Calculated properties

Formula & Symmetry & System & Method & Remark & Result & lab value \\
\hline
Sr2GeO4 & Ama2 & -1% biaxial strain in the (010) plane & r2SCAN & - & energy relative to the unstrained cell 0.980 meV/atom; mean in-plane stress, positive in tension -1.010 GPa & - \\
RhPt & Pm-3m & - & HSE06 & - & volume 15 Å³/atom & - \\
CuPd$_2$Al$_4$ & Cmmm & - & PBEsol & - & calculated band gap 0.0 eV & - \\
Rb2BaThSe4 & P2/m & - & r2SCAN+D3(BJ)+SOC & - & mean electron effective mass 0.72 m_e & - \\
Sn$_4$PbSe$_5$ & I4/m & - & LDA & - & volume 26 Å³/atom & - \\
AlB2-type HfB2 & P6/mmm & -3% uniaxial strain along [11-20] & r2SCAN & without LO-TO splitting & highest zone-center phonon frequency 904 cm-1 & - \\
Ti$_6$Al$_2$O & Fm$\bar{3}$m & - & PBEsol & - & volume 15 Å³/atom & - \\
ordered Cd$_{0.25}$Zn$_{0.75}$Te$_{0.25}$S$_{0.25}$Se$_{0.5}$ & Amm2 & - & HSE06 & doubtful: it includes the strain energy of another functional's geometry & formation energy -0.7 eV/atom & - \\
zircon-type LuVO4 & I41/amd & - & TASK & - & calculated smallest direct gap 3.801 eV & band gap = 3.8 eV (single crystal) \\
BaCuAs2 & Cmcm & -0.5% biaxial strain in the (001) plane & PBEsol & without LO-TO splitting & highest zone-center phonon frequency 201 cm-1 & - \\
ordered TiS$_2$Br$_{1.5}$Cl$_{0.5}$ & P1 & - & r2SCAN+D3(BJ) & - & volume 23 Å³/atom & - \\
ordered CaPd$_2$Si$_{0.5}$Ge$_{0.5}$Bi & Amm2 & - & r2SCAN & - & calculated band gap 0.0 eV & - \\
TiCu$_2$ & P6/mmm & - & SevenNet-l3i5 (machine-learned potential) & - & formation energy -0.1 eV/atom & - \\
KHg2AlS4 & I222 & - & PBEsol & - & mean electronic relative permittivity 5.659; long-wavelength refractive index (mean over directions) 2.379 & - \\
ordered ZnSn$_{0.5}$Si$_{0.5}$P$_2$ & I$\bar{4}$ & - & HSE06 & - & calculated band gap 2.0 eV & - \\
ordered Nb$_3$Mo$_{0.5}$W$_{1.5}$ & Amm2 & - & SG4 & - & density of states within about 0.2 eV of the Fermi level 0.797 states/eV per atom & - \\
Ta3C2 & P4/mbm & - & r2SCAN & - & volume 12 Å³/atom & - \\
GaAl$_6$P$_4$As$_3$ & R3m & (11$\bar{2}$0) plane strained biaxially by +2%, remaining dimensions unchanged & r2SCANh & - & calculated smallest direct gap 2.348 eV & - \\
ordered Ta$_{0.6}$Nb$_{0.4}$N & P$\bar{6}$m2 & - & r2SCAN & - & density of states within about 0.2 eV of the Fermi level 0.040 states/eV per atom & - \\
Mn$_3$PtAs & P$\bar{4}$m2 & - & HSE06 & - & density of states within about 0.4 eV of the Fermi level 0.253 states/eV per atom; largest spin moment on one atom 4.549 μB & - \\
Al5As4Sb & I-4 & - & PBEsol & - & hole mass (harmonic mean over directions) 0.222 m_e; shear modulus (Hill average) 36.79 GPa; Young's modulus (Hill average) 93.49 GPa; elastic constant C11 109.3 GPa; elastic constant C12 42.98 GPa & - \\
ordered CaSe$_{0.25}$Te$_{0.75}$ & Cmmm & - & SevenNet-l3i5 (machine-learned potential) & - & formation energy -1.7 eV/atom & - \\
PtPd & Pmmn & - & r2SCAN & - & volume 15 Å³/atom & - \\
TaNb$_2$Ru & F$\bar{4}$3m & fixed TaV$_2$Ru cell & optB88-vdW & - & density of states within about 0.2 eV of the Fermi level 0.516 states/eV per atom; mean Fermi velocity 5.654 10⁵ m/s & - \\
AuSeCl & P$\bar{1}$ & - & optB86b-vdW & - & mean electron effective mass 0.29 m_e & - \\
Li$_2$B$_2$ZrO$_6$ & R$\bar{3}$m & - & mBJ & - & calculated smallest direct gap 4.736 eV & - \\
LaPdZnGe2 & I-4m2 & -1% biaxial strain in the (110) plane & HSE06 & - & calculated band gap 0.0 eV & - \\
zinc-blende boron nitride & - & +2.25% [110]/[001] shear strain & PBEsol & - & calculated band gap 4.2 eV & unstrained BN (β, F-43m): band gap = 6.27 eV (indirect) \\
BeZnSi$_2$Sb$_4$ & I$\bar{4}$ & - & PET-MAD-S 1.6 (machine-learned potential) & - & shear modulus (Hill average) 34.69 GPa; Young's modulus (Hill average) 87.01 GPa; elastic constant C11 89.69 GPa; elastic constant C12 43.23 GPa; elastic constant C13 43.20 GPa; elastic constant C33 92.40 GPa & - \\
PdPtF$_6$ & R$\bar{3}$ & +0.5% uniaxial deformation along [0001] & HSE06 & doubtful: it relaxed to a cell whose proportions differ from the given one's by over 8% & calculated band gap 0.0 eV & - \\
ordered LaCo$_2$Sb$_{1.5}$As$_{0.5}$ & Amm2 & - & LDA & doubtful: it includes the strain energy of another functional's geometry & energy of mixing from LaCo2As2 and LaCo2Sb2 in the I4/mmm structure 1.099 meV/atom & - \\
Li2Sr2PBi & P-6m2 & - & DD-r2SCANH & - & calculated smallest direct gap 1.764 eV & - \\